Au₃Zn₃Si₂ (Pmmm), at 8 GPa / revPBE (remark: doubtful: the k-mesh, or the interpolation on it, may be too coarse) / near-Fermi-level density of states (DOS, window half-width ≈ 0.2 eV): 0.329 states/eV per atom
monoclinic AlGaO₃, (010) plane strained biaxially by +2.4% / PET-MAD-S 1.6 (machine-learned potential) / cell volume per atom: 10.2 Å³ per atom
Eu6CdIn (P-6m2) / PET-OMat-S (machine-learned potential) / formation energy: -0.20 eV atom⁻¹
TaHfW2N4 (Pmm2), Pmm2 order with 67% unlike pairs / DFT-LDA / calculated Eg: 0.00 eV
Pr2MgSnO6 (P4/mmm) / DFT (PBEsol) / cell length a: 3.945 Å / c-axis length: 7.951 Å / crystal density: 6.991 g/cm^3 / mean nearest-neighbour (NN) spacing: 2.097 Å / min. Pr–1NN distance: 2.604 Å / distance from Pr to its farthest first-shell neighbor: 3.011 Å
β′-ZnAg (Pm3̄m) / DFT (PBE) / crystal density: 8.951 g/cm^3 / mean nearest-neighbour (NN) spacing: 2.753 Å / cell length a: 3.179 Å / mean distance between the zinc site and the 8 closest atoms: 2.753 Å [experiment: a = 3.162 Å (CsCl type (B2))]
HfSiC2 (P63mc) / SevenNet-0 (machine-learned potential) (remark: without LO-TO splitting) / highest Γ-point phonon frequency: 795 cm^-1
ordered Si₂.₅Ge₀.₅N₄ (Pm) / DFT (PBEsol) / calculated smallest valence-to-conduction band gap at the same k-point: 4.029 eV